Simulation summary

We ran r²SCAN on the (110) surface plane of Os3Al2Ge3 (space group P-4n2, No. 118) (remark: may be polar) and found that its γ_surf is 2.16 J/m^2.
When HfSnO4 (space group P2/c, No. 13) (bands: hse06, direction: fastest, kelvin: 300, field: 50, length: 50) is calculated with ensemble Monte Carlo (on r2SCAN's valleys corrected by HSE06), the Monte Carlo electron mobility along the field is 140 cm²/(V s).
When Sc5Ta2B12 (space group R-3m) is calculated with r²SCAN, the highest Γ-point phonon frequency without LO–TO splitting is 847 cm-1, the lowest optical phonon frequency is 56 cm-1 and the root-mean-square vibrational frequency is 501 cm-1.
We ran r²SCAN on Al4Si (space group R-3m, No. 166) and found that its magnetic moment is 0.00 μB per atom.
When titanium digermanide (space group P6222, No. 180) is calculated with r²SCAN, the heat of formation is -0.38 eV/atom.
When LiNi2H4 (space group Cmcm, No. 63) is calculated with r²SCAN, the mean atomic volume is 6.4 Å3/atom.
When In4PH4I5 (space group P2, No. 3) is calculated with r2SCAN+rVV10, the mean atomic volume is 28.1 Å3/atom.
When Pb2TiO4 (space group P42/mbc) is calculated with HSE, the theoretical electronic band gap is 2.70 eV.
When CuInGaPSe2 (space group Imm2, No. 44) (temperature: 300) is calculated with Boltzmann equation in PET-MAD, on a structure that the potential relaxed and DFT didn't, the average lattice thermal conductivity at 300 K from the Boltzmann transport equation with a machine-learned potential is 7.84 W/mK, the κ_L along the highest-κ_L direction (BTE, MLIP, 300 K) is 8.81 W/mK, the lattice thermal conductivity along the least conductive direction at 300 K (BTE, machine-learned potential) is 5.92 W/mK, the lattice thermal conductivity anisotropy ratio κ_max/κ_min at 300 K (BTE, machine-learned potential) is 1.49, the isotopically pure mean κ_L at 300 K (MLIP, BTE) is 7.93 W/mK and the mean relative phonon linewidth at 300 K (BTE, machine-learning potential) is 2.04 %.
When TaSi2N4 (space group R3m, No. 160) is calculated with r²SCAN, the rigidity modulus is 69 GPa and the Young modulus is 169 GPa.
When RbScF3 (space group R-3m, No. 166) is calculated with r²SCAN (remark: the magnetic order is undecided), the magnetic moment is 0.00 μB per atom.
We ran r²SCAN on Zr6RuSi2 (space group P-62m, No. 189) and found that its magnetic moment is 0.00 μB per atom.
When La8Al2W14O51 (space group P-3) is calculated with r²SCAN, the crystallographic density D_x is 7.73 g/cm3, the cohesive energy per atom is 6.68 eV/atom and the D(E_F) is 0.154 per eV per atom.
We ran r²SCAN on Te8S (space group C2, No. 5) and found that its incompressibility is 16 GPa.
When MgCd2As2 (space group Ibca, No. 73) (temperature: 300) is calculated with Boltzmann equation in PET-MAD, on a structure that the potential relaxed and DFT didn't, the average lattice thermal conductivity at 300 K from the Boltzmann transport equation with a machine-learned potential is 0.63 W/mK, the κ_L along the highest-κ_L direction (BTE, MLIP, 300 K) is 0.68 W/mK, the lattice thermal conductivity along the least conductive direction at 300 K (BTE, machine-learned potential) is 0.56 W/mK, the lattice thermal conductivity anisotropy ratio κ_max/κ_min at 300 K (BTE, machine-learned potential) is 1.22, the isotopically pure mean κ_L at 300 K (MLIP, BTE) is 0.64 W/mK and the mean relative phonon linewidth at 300 K (BTE, machine-learning potential) is 6.50 %.
We ran HSEsol on MgAl4Te7 (space group P1, No. 1) and found that its low-frequency dielectric constant is 8.9.
When Hf2ZrO3 (space group P-62m, No. 189) (temperature: 300) is calculated with Boltzmann equation in the hybrid HSE06, the orientationally averaged κ_ph at T = 300 K from the BTE with HSE06 force constants is 29.65 W/mK, the min. principal κ_L (300 K, BTE, HSE06) is 29.05 W/mK, the lattice thermal conductivity anisotropy ratio κ_max/κ_min at 300 K (BTE, HSE06) is 1.06, the HSE06-BTE average phonon linewidth normalized by frequency at 300 K is 0.57 % and the HSE06 BTE fraction of phonon thermal conductivity arising from intermode tunneling at 300 K is 0.29 %.
When the (211) surface of epsilon-Cu3Sn (space group Pmmn) is calculated with r²SCAN, the WF is 4.61 eV.
When Co2AlGe (space group Fm-3m) is calculated with r2SCAN, with independent particles, the k (film, λ = 248 nm) is 1.59 and the refractive index n of the film at 248 nm is 3.01.
We ran HSE on BaZrTe3 (space group Pnma) and found that its theoretical smallest direct band-gap energy E_g,dir is 0.60 eV.
We ran r²SCAN on the (100) surface of Sr2Br3F13 (space group P-1) and found that its γ_surf is 0.13 J/m^2.
When nitrogen sesquioxide (space group P212121, No. 19) is calculated with HSE06+D3, the theoretical smallest direct band-gap energy E_g,dir is 2.93 eV, the crystallographic density D_x is 1.67 g/cm3 and the formation energy ΔE_cp relative to the most competing phases is 169 meV atom⁻¹. Experiment gives N2O3 (solid) a density of 1.782 g/cm³ (78 K).
We ran HSE on GaPON2 (space group Cc) and found that its theoretical electronic band gap is 5.73 eV.
We ran BSE on r2SCAN on sulphur tetrafluoride (space group Fdd2, No. 43) and found that its S K-edge linear dichroism is 1.57 Mb and its BSE core-exciton binding energy of the first S K-edge peak is 7.2 eV.